Computed values

amorphous InGaZnO4, O atom (bonded to 3 In; 2.90 Å from the defect) at interstitial H (charge +1; as a hydroxyl; nearest metals In at 2.4 Å, In at 2.6 Å, Ga at 2.9 Å, In at 3.0 Å and Ga at 3.1 Å) by r²SCAN (remark: such values missed their lab check; a learned potential made the glass) -> quadrupole coupling C_Q of ¹⁷O 5.08 MHz, field-gradient asymmetry η 0.71
amorphous SiO2 with 4.1 OH per nm², reaction O-H* + O-Ru(C5H5)* → (O)2Ru* + CpH (later ligand exchange; following O-H* + RuCp2 → O-Ru(C5H5)* + CpH; the grafted Ru is bonded to one O and one OH of the surface), 1.45 nm² cell by r2SCAN+rVV10 (remark: one patch of a glass that a learned potential made) -> H-C distance at the transition state (a bond that the reaction forms) 1.98 Å, Ru-O distance at the transition state (a bond that the reaction forms) 2.10 Å, O-H distance at the transition state (a bond that the reaction breaks) 1.50 Å, Ru-C distance at the transition state (a bond that the reaction breaks, shortest of 5) 2.10 Å, Ru-C distance at the transition state (a bond that the reaction breaks, longest of 5) 2.16 Å, lower bound on the transition state's imaginary frequency 737 cm-1